First-principles data

r2SCAN with semicore states gives an O atom (bonded to 1 In, 1 Ga and 2 Zn at 1.90 to 2.22 Å) in low-density a-InGaZnO4 (ρ = 5.53 g/cm³) (defect-free, quenched sample 4) (remark: such values missed their lab check; a learned potential made the glass) a ¹⁷O QCC (C_Q) of 3.06 MHz.